First-principles data

Task: estimate the HSE06 (relaxed in HSE06) result for Cl on O's site in amorphous In-Ga-Zn oxide (In:Ga:Zn = 4:1:1) (at an O site originally bonded to Ga at 2.00 Å, Zn at 2.07 Å, In at 2.27 Å, In at 2.30 Å) (remark: a learned potential made the glass; not checked against measurements; one site in one model; includes a lasting rearrangement of the glass).
Answer: reaction energy of filling the O vacancy (negative if favourable) (from ½Cl2, charge +2 when empty and +1 when filled, Fermi level at the conduction band minimum) -0.94 eV

Task: estimate the HSE06-D3(BJ)//r²SCAN+rVV10 result for Hf(NO3)4 adsorbed on methylated amorphous SiO2 (a model of SiOCH), with 2.8 Si-CH3 and 1.4 OH per nm² (1.45 nm² cell) (remark: not checked against measurements; one patch of a glass that a learned potential made; the slab may have a lower form).
Answer: molecular adsorption energy (negative if bound) -0.98 eV

Q: What does r2SCAN meta-GGA give for an O atom (bonded to 3 In; 3.39 Å from the defect) at interstitial H (charge +1; as a hydroxyl; nearest metals In at 2.5 Å, In at 2.7 Å, In at 2.7 Å, Ga at 2.8 Å and Ga at 2.9 Å) in amorphous In-Ga oxide (In:Ga = 3:1) (remark: not checked against measurements; a learned potential made the glass; includes a lasting rearrangement of the glass; without the cell's charged background, about 0.2 eV higher per unit of positive charge; with the core hole its sign may differ)?
A: The initial-state O 1s binding-energy shift (relative to its element's mean in the defect-free film) is -0.38 eV and the initial-state O 1s binding-energy shift (relative to the same atom without the defect) is -0.02 eV.

Q: What does B2GP-PLYP-D3(BJ)//ωB97X-D3(BJ) give for gaseous MoCl(NCMe) (name: (acetonitrile)chloromolybdenum) (remark: not checked against measurements)?
A: The anion vertical detachment energy is 1.68 eV.

Task: estimate the transition-state theory on HSE06-D3(BJ)//r²SCAN+rVV10 result for the reaction O-H* + Ru(tmm)(CO)3 → O-Ru(CO)3(tmm·H)* (Ru(tmm)(CO)3 = tricarbonyl(trimethylenemethane)ruthenium) at a full inhibitor layer of bis(dimethylamino)dimethylsilane (bound by SiMe2(NMe2)2 + H* → SiC4H12N* + C2H7N; 1.7 per nm²), less one molecule per cell, on amorphous HfO2 with 6.7 OH/nm² (1.19 nm² cell, gas at 10 Pa) (remark: not checked against measurements; one patch of a glass that a learned potential made; the product can fall back, so it assumes a further step that takes 1 s; with estimated vibrations).
Answer: log10 of the net rate per site in s⁻¹, ignoring competing reactions (150 °C) -9.8, log10 of the net rate per site in s⁻¹, ignoring competing reactions (250 °C) -10.6 and log10 of the net rate per site in s⁻¹, ignoring competing reactions (350 °C) -11.2

Q: What does DD-PBE0 on HSE06 geometries give for C on Si's site next to interstitial N in diamond cubic Si (Fd-3m) (charge 0, spin 1/2, about C1 symmetry, nucleus: Si with 4 Si at 2.35 to 2.37 Å, 5.09 Å from the atom with the most spin)?
A: The net spin on the atom (in its Voronoi cell) is 0.018 electrons.

Task: estimate the r²SCAN+rVV10 result for one Ar atom in organosilicate glass (SiCOH) with two methyl groups to three Si (modelled as Si27C18O45H54) (at one cell's bottleneck, centred 1.8 Å from the nearest atom of the undisturbed glass, closest contact Ar to H 2.74 Å, at the transition state) (remark: the glass is a bond-switching model).
Answer: harmonic wavenumber of the guest with the glass held still (highest mode) 110 cm-1 and harmonic wavenumber of the guest with the glass held still (2nd highest mode) 60 cm-1

Q: What does r²SCAN+rVV10 give for MoO2Cl2 adsorbed on a full inhibitor layer of acetic acid (bound by AcOH → C2H3O2* + ½ H2; 7.4 per nm²) on W(110) (clean surface) (1.48 nm² cell) (remark: the adsorbed precursor is ionized, so this holds only at about one per cell)?
A: The shortest distance from the molecule's Mo to an inhibitor's H is 3.01 Å, the height of the precursor's Mo above the undisturbed layer's top heavy atom is 3.2 Å and the net Bader charge of the adsorbed molecule is -0.49 e.

Q: What does DD-r²SCAN give for interstitial Mo in wurtzite GaN (P63mc, no. 186) (net spin 2 μB at charge +2 and 1 μB at charge +1)?
A: The transition level above valence band (+2/+1) is 2.69 eV and the transition level below conduction band (+2/+1) is 1.00 eV.

Task: estimate the r2SCAN meta-GGA result for Ti on Mo's site in 2H-MoS2 (P63/mmc) (2H polytype, at the measured lattice, charge -2).
Answer: Bader charge of S (mean over 6 atoms 2.4 Å from the defect's centre) -0.74 e, Bader charge of Mo (mean over 6 atoms 3.2 Å from the defect's centre) 1.22 e and Bader charge of S (mean over 3 atoms 4.0 Å from the defect's centre) -0.65 e

Task: estimate the ωB97X-D3(BJ) result for gaseous Ni(C2H4)(CO)⁺ (doublet, cation of: carbonyl(ethylene)nickel).
Answer: zero-point energy 1.674 eV

Task: estimate the DLPNO-CCSD(T)/CBS//B3LYP-D4 plus ωB97M-V/SMD solvation result for the rupture of the Si–N linkage upon OH⁻ attack on Si(NHSiH3)3–NH2 (a molecular model of silicon nitride) in aqueous media (3 further explicit waters, etchant at 1 mol/L, associative path) (remark: this method missed its lab check; the change with temperature is unreliable; ωB97M-V's Si-N barriers are far below those from measured etch rates).
Answer: log10 of the Eyring rate per bond in s⁻¹ (80 °C, 1 mol/L of etchant) 2.4